{"formula": "bare monoclinic HfO2(001)", "case": "surface Hf atom (bonded to 6 O, and to Cl of the adsorbate; 1.1 Å below the adsorbate-free surface's top heavy atom) beside intact adsorbed TiCl4, coverage 0.95 per nm²", "xc": "HSE06 ΔSCF on r²SCAN+rVV10 geometries", "remark": "its lab check passed, but had no case like this; the surface is metastable, as it has a lower form; its calibration, in a metal, may not carry over; at best metastable, as a reacted form is lower; less sure for a transition metal in a compound", "EB(Hf 4f7/2) (adsorbate-free surface E_vac = 0, calibrated to one experimental line) [eV]": 22.56}